DFT results

merenskyite (palladium ditelluride), metal: Li by r2SCAN+rVV10 → reduction potential vs. Li 1.62 V, Li capacity of the first reduction step 198 mAh/g
wolframite-type MnMoO4 [P2/c], metal: Li by r²SCAN → reduction potential vs. Li 2.41 V, Li capacity of the first reduction step 100 mAh/g
CuV2O6 [P-1], metal: Li by r2SCAN+U → reduction potential vs. Li 3.50 V, Li capacity of the first reduction step 51 mAh/g
K2NiF4-type Ba2O4Ru [I4/mmm], metal: Li by r²SCAN → reduction potential vs. Li 2.03 V, Li capacity of the first reduction step 41 mAh/g